Computed values

PBEsol predicts that the band of the scissor of NH2 bonded to Si (4 modes per cell) at the reacting site before the step N-H* + HfCl4 → N-HfCl3* + HCl on a-Si₃N₄ with 4.3 NH₂ sites/nm² and 4.3 NH sites/nm² (computational cell 1.2 nm² in area) (remark: not checked against measurements; one small patch, and a learned potential made the glass) has an infrared intensity I_⊥ (per cell, field perpendicular to the surface plane) of 91 km/mol.
HSE06 predicts that Ga on Al's site near the interface of amorphous Al2O3 on amorphous InGaZnO4 (2.0 Å into the amorphous Al2O3 from interface 2, at a site bonded to 4 O) (remark: one site in one model) has a total spin moment in charge state 0 of 0.00 μB, a nearest-neighbor distance of the Ga atom, to O, charge state 0 of 1.783 angstrom and a net atomic charge on the Ga atom from IAO population analysis, charge state 0 of 1.14 e.
LAK on r²SCAN geometries gives an O atom (bonded to 4 In; to 3 In without the defect; 3.74 Å from the defect) at interstitial H (charge -1; as a hydroxyl; nearest metals In at 2.6 Å, In at 2.7 Å, In at 2.9 Å, In at 3.2 Å and In at 3.2 Å) in amorphous In₂O₃ (remark: such values missed their lab check; a learned potential made the glass; metals trap two of the electrons, and in HSE06 such forms are almost never as stable as charge +1; includes a lasting rearrangement of the glass) a ¹⁷O NMR quadrupolar coupling parameter C_Q of 3.73 MHz.
RPBE ΔSCF on r²SCAN+rVV10 geometries gives a surface Mo atom (bonded to 10 Mo, and to 2 C of the adsorbate; 0.1 Å above the adsorbate-free surface's top heavy atom; one of 3 alike) beside intact adsorbed NiCp2 on clean Mo(110) surface (coverage 0.89 × 10¹⁴ cm⁻²) (remark: its lab check passed, but had no case like this; partly dissociated, with a bond stretched by over 18%; at best metastable, as a reacted form is lower) a Mo 3d5/2 BE (vs. E_F, one-point calibration to experiment) of 227.77 eV and a Mo 3d5/2 binding energy shift relative to the substrate peak of -0.13 eV.
r2SCAN gives interstitial tellurium in cadmium telluride (CdTe) (charge +2, atom: Te with 3 Te at 2.80 to 3.04 Å and 3 Cd at 3.14 to 3.28 Å, part of the defect) (remark: metastable, as the same atoms form a lower defect) a ground-state Bader charge of Te of 0.00 e.
harmonic transition-state theory on r²SCAN+rVV10//rev-vdW-DF2 predicts that the reaction Ru(CH2CHCHCH2)(PhEt)* → Ru(CH2CHCHCH)(PhEt)* + H* on Ru(0001) (PhEt: ethylbenzene) (remark: the same calculation in rev-vdW-DF2 missed its lab check on barriers) has a log10 k_b (s⁻¹ per site, unit coverages) at 300 °C of 2.7.
r²SCAN ΔSCF predicts that a metal with a share of the trapped electrons at interstitial H (charge -1; with two electrons trapped on metals) in amorphous In-Ga oxide (In:Ga = 2:1) (remark: not checked against measurements; a learned potential made the glass; most sites may ionize in a larger cell; some sites aren't minima in HSE06; most sites include a lasting rearrangement of the glass; most sites are probably less stable than at charge +1) has a Ga 2p ΔBE spread (1σ over the 10 selected sites that are Ga) of 0.21 eV.
r2SCAN predicts that an O atom (bonded to 3 Ga; 3.49 Å from the defect) at an O vacancy holding two H (charge 0; as two H on metals; the missing O was bonded to 1 In, 2 Ga and 1 Zn; nearest metals Ga at 2.0 Å, Ga at 2.2 Å, In at 2.3 Å, Zn at 2.8 Å and Ga at 3.4 Å) in amorphous mixed oxide of indium, gallium and zinc in the atomic proportions 2:3:1 (remark: such values missed their lab check; a learned potential made the glass) has a ¹⁷O NMR quadrupolar coupling parameter C_Q of 4.73 MHz and an electric-field-gradient (EFG) asymmetry η of 0.36.